{"compound": "Mg3YCa2", "space_group": "#123", "method": "r2SCAN", "interband part of Im ε(ω) at a photon energy of 3 eV": 8.9, "interband part of Im ε(ω) at a photon energy of 5 eV": 3.1}
{"compound": "In3Au2Hf3", "space_group": "#189", "method": "r2SCAN", "elastic stiffness C11 [GPa]": 174, "elastic stiffness C12 [GPa]": 88.9, "elastic stiffness C13 [GPa]": 99.8, "elastic stiffness C33 [GPa]": 165, "elastic stiffness C44 [GPa]": 72.7}